First-principles data

| Formula | System | Theory | Remark | Mean bond length of O bound to 1 cation (at the surface) [Å] | Mean Bader charge of O bound to 1 cation (at the surface) [e] | Mean bond length of O bound to 2 cations (at the surface) [Å] | Mean Bader charge of O bound to 2 cations (at the surface) [e] | Mean bond length of O bound to 3 cations (at the surface) [Å] | Mean Bader charge of O bound to 3 cations (at the surface) [e] |
|---|---|---|---|---|---|---|---|---|---|
| I41/amd TiO₂ (anatase) as a freestanding (001) slab 6 cation layers thick | 2×2 cell, with 1 × (3 O replaced by 2 N) on each face per 57 Å² cell | r²SCAN+rVV10 | not checked against measurements | 1.70 | -1.04 | 1.87 | -1.09 | 2.00 | -1.22 |